First-principles data

| crystal | symmetry | system | functional | remark | energy of substitution [eV] |
|---|---|---|---|---|---|
| hexagonal LiO | P63/mmc | Pb substituting for Li (site 1 of 2), 1 in 36 | OFR2 | doubtful: it includes the strain energy of another functional's geometry | 5.05 |
| rhombohedral IrCa4O6 | No. 167 | substitutional Bi impurity at the Ir site, 1/4 substitution | r²SCAN+D3(BJ)-ATM | doubtful: it includes the strain energy of another functional's geometry | 0.73 |
| La₆Al₇ | R3̄m | Y(La) defect (16-fold site), 1 in every 12 substituted | r2SCAN meta-GGA | - | 0.14 |
| SrHfPt | P4/nmm | Zr(Hf) defect, 1 in every 8 substituted | GGA-PBEsol | - | 0.03 |
| CsCl-type RuSi | Pm-3m | Ti substituting for Si, 1 in 16 | SevenNet-l3i5 (machine-learned potential) | - | -1.05 |
| ordered Hf₀.₅Ti₀.₅S₀.₅Se₁.₅ | - | Ga(Ti) defect in a sheet, 1 in every 6 substituted | optPBE-vdW | doubtful: it includes the strain energy of another functional's geometry | 2.84 |
| Ti₆Ru₅Ir | Immm | Sc(Ti) defect (next to 2 Ir and 6 Ru), 1 in every 12 substituted | HSE06 hybrid DFT | - | -0.05 |
| TiFeIrGa | F-43m | Pt substituting for Ir, 1 in 8 | PET-OMat-S (machine-learned potential) | - | 0.04 |
| ordered Cd₀.₅Zn₀.₅O | Cmmm | Sb(Cd) defect, 1 in every 8 substituted | r2SCAN meta-GGA | doubtful | 0.79 |
| B₅P₂AsSb₂ | C2 | Se(Sb) defect, 1 in every 8 substituted | mBEEF | doubtful: it includes the strain energy of another functional's geometry | 1.06 |
| Sc₃O | R3̄c | Lu(Sc) defect, 1 in every 24 substituted | PET-OMat-S (machine-learned potential) | - | 0.14 |
| PtNiCu2 | I4/mmm | Mn substituting for Ni, 1 in 8 | PET-OMat-S (machine-learned potential) | - | -0.57 |
| L12 TiAl₃ | - | Cu(Ti) defect, 1 in every 8 substituted | MACE-MPA-0 (machine-learned potential) | - | 1.61 |
| Sc5Ir6Sn | C2/m | Nb substituting for Sc (site 2 of 3), 1 in 10 | HSE06 hybrid DFT | - | 1.50 |
| La₂IrIn₈ | Cmmm | Sr(La) defect, 1 in every 6 substituted | optB88-vdW | doubtful: it includes the strain energy of another functional's geometry | 0.45 |
| La2Sn2O7 | Fd-3m | Hf substituting for Sn, 1 in 8 | r²SCAN+D3(BJ)-ATM | doubtful: it includes the strain energy of another functional's geometry | -5.58 |
| D019 WCo3 | P63/mmc | Sr substituting for W, 1 in 6 | GGA-PBEsol | - | 4.48 |
| HfPdSn | P6₃mc | Mo(Hf) defect, 1 in every 12 substituted | r²SCAN+SOC | doubtful: it includes the strain energy of another functional's geometry | 2.84 |
| ordered GeS₀.₂₅Se₀.₇₅ | P2₁ | Cl(S) defect, 1 in every 4 substituted | DFT-LDA | doubtful: it includes the strain energy of another functional's geometry | 0.04 |
| CuAl₃ | R3̄m | Sn(Al) defect (site 1 of 4), 1 in every 24 substituted | PET-OMAD-S (machine-learned potential) | - | 0.80 |
| Ti₃Si | Cmcm | As(Si) defect, 1 in every 8 substituted | WC | doubtful: it includes the strain energy of another functional's geometry | -0.35 |
| Ca₂Cu₃Ga₂ | C2/m | Sn(Ga) defect, 1 in every 8 substituted | HSE06 hybrid DFT | doubtful: it includes the strain energy of another functional's geometry | -0.04 |
| CaPtGe | P2₁3 | Sr(Ca) defect, 1 in every 8 substituted | MACE-MPA-0 (machine-learned potential) | - | -0.09 |
| Ta₃WS₆Te₂ | P1 | Se(S) defect (next to 2 Ta and 1 W), 1 in every 24 substituted | BEEF-vdW | doubtful: it includes the strain energy of another functional's geometry | 0.46 |
| Sr₂GeS₄ | P2₁/m | Lu(Sr) defect (site 2 of 2), 1 in every 8 substituted | WC | doubtful: it includes the strain energy of another functional's geometry | 1.64 |
| Ru₇B₃ | P6₃mc | P(B) defect, 1 in every 12 substituted | HSE06 hybrid DFT | doubtful: it includes the strain energy of another functional's geometry | -0.02 |
| ordered YSc₁.₅Al₀.₅N₃ | C2 | Mg(Sc) defect (site 2 of 3), 1 in every 12 substituted | PET-OMAD-S (machine-learned potential) | - | 2.70 |
| Ca₂Pt₃PdZn₄ | C222 | Al(Zn) defect (site 2 of 3), 1 in every 12 substituted | N12 | doubtful: it includes the strain energy of another functional's geometry | -0.84 |
| SrSeO₃ | Pnma | Fe(Se) defect, 1 in every 8 substituted | r2SCAN meta-GGA | - | 0.50 |
| ordered Hf₀.₂₅Zr₀.₇₅S₁.₇₅Se₀.₂₅ | P3m1 | Nb(Zr) defect (site 1 of 3), 1 in every 9 substituted | PET-OMat-S+D3(BJ) (machine-learned potential) | - | 2.08 |
| Mg₃Y₃Ir₂Al | P31m | Ag(Ir) defect, 1 in every 6 substituted | r2SCAN meta-GGA | - | 0.90 |
| Cu2GeS2Te | Imm2 | P substituting for S, 1 in 10 | GGA-PBEsol | - | 0.90 |